Simulation summary

Co6TiTa in #25, (001) in-plane biaxial strain of -1%; r2SCAN (remark: doubtful); cell volume per atom: 11.9 Å³/atom
Sn2SrRb2Se4 in #12, at the lattice parameters of Rb2SrSn2S4; PBEsol (remark: doubtful); hole effective mass mh* harmonically averaged over directions: 0.597 mₑ
Mo3Co3Pt2 in Pmm2; LDA; computed band-gap energy: 0.00 eV
ordered Ge0.5Sn0.5C in #156; r2SCAN; crystallographic density Dx: 6.136 g/cm^3; average nearest-neighbor distance: 1.971 Å; cell length a: 3.254 Å; c-axis length: 25.43 Å; first-shell ⟨d⟩ at the Sn site: 2.130 Å
NiZrSi3 in #65; r2SCAN+rVV10 (remark: doubtful: it includes the strain energy of another functional's geometry); E_f: -0.65 eV per atom
ordered GaSe0.75S0.25 in #186, +1.2% strain applied along the [1-100] axis; rev-vdW-DF2; hole effective mass mh* harmonically averaged over directions: 0.232 mₑ; strain energy: 0.840 meV atom⁻¹; stress along the uniaxial loading direction (positive for tension): 1.010 GPa
InRh6Ir in #123, under uniaxial strain of +3% in the [001] direction, other dimensions fixed; r2SCAN+SOC; computed band-gap energy: 0.00 eV
ZnSnPb2S4 in #6; HSE06; minimum first-shell coordination distance d_min of Pb: 2.674 Å; longest Pb bond length in the first coordination shell: 3.541 Å
PtCr2WC in #123; HISS; mean density of states in a window of roughly ±0.4 eV centred on EF: 0.326 states/eV per atom; highest spin moment of any atom: 2.516 Bohr magnetons
Sb4Al3PAs6 in #160; LDA (remark: doubtful: it includes the strain energy of another functional's geometry); E_f: 0.03 eV per atom
Pb3Si13 in #160, +1.5% strain applied along the [0001] axis; r2SCAN; cell length a: 4.010 Å; c-axis length: 80.86 Å; crystallographic density Dx: 4.366 g/cm^3; average nearest-neighbor distance: 2.414 Å; minimum first-shell coordination distance d_min of Pb: 2.573 Å; longest Pb bond length in the first coordination shell: 2.694 Å
CoMoW in #156; mBEEF (remark: doubtful: it includes the strain energy of another functional's geometry); E_f: 0.32 eV per atom
ordered Rb1.5KLi0.5As in #166, at the lattice parameters of Rb3K2LiSb2; HSE06; electron effective mass m*: 0.14 mₑ
LaAg2AlPb in I4mm, I4mm order with 100% unlike pairs; r2SCAN (remark: doubtful); E − E(P4/mmm ordering): -24.03 meV atom⁻¹
Pd2Ir in #139, P = 4 GPa; PBEsol+SOC; mean density of states in a window of roughly ±0.2 eV centred on EF: 1.661 states/eV per atom; Fermi velocity averaged over the Fermi surface: 2.901 10⁵ m/s
Fe2Si in P-3m1, +1% biaxial strain in the (0001) plane; PBEsol; cell volume per atom: 10.6 Å³/atom
PdPt2BiTe in P21/m; r2SCAN; cell volume per atom: 21.6 Å³/atom
germyl chloride (GeH3Cl) in #36, ε_biax = +2% in the (001) plane, all other strains zero; HSE06+BSE; exciton binding energy (lowest direct state): 1.677 eV; lowest optically allowed excitonic transition energy: 4.636 eV; 589 nm refractive index with excitonic contributions included: 1.760
zinc thiogallate (ZnGa2S4) in #164, P = 4 GPa; r2SCAN+D3(BJ); hole effective mass mh* harmonically averaged over directions: 0.568 mₑ
Pd5Ni2 in #12; EAM (force field) (remark: without LO-TO splitting); maximum zone-center phonon frequency (no LO-TO splitting): 220 cm⁻¹
Sc2CoNiZn2 in Pmna; vdW-DF3-opt2 (remark: doubtful: it includes the strain energy of another functional's geometry); E − E(Pmma ordering): -0.771 meV atom⁻¹
Au3Y2Si in #25, (100) in-plane biaxial strain of +1%; r2SCAN; cell length a: 3.553 Å; lattice parameter b: 4.427 Å; c-axis length: 8.071 Å; crystallographic density Dx: 10.42 g/cm^3; average nearest-neighbor distance: 2.738 Å; minimum first-shell coordination distance d_min of Au: 2.500 Å
SnAg2BeTe4 in #1; LDA; mean density of states in a window of roughly ±0.4 eV centred on EF: 0.261 states/eV per atom
GaCu6 in #166; r2SCAN; cell volume per atom: 11.9 Å³/atom